CH₄* on CH₃-precovered Ir(111), 7.8 CH₃ nm⁻², in-plane cell area 1.03 nm² by rev-vdW-DF2 → C–H bond length in the adsorbate 1.10 Å
SiBr₃CH₃ adspecies on the Si termination of C54 TiSi₂(111) by rev-vdW-DF2 → C–H bond length in the adsorbate 1.10 Å, C–Si bond length in the adsorbate 1.85 Å, Si–Br bond length in the adsorbate 2.23 Å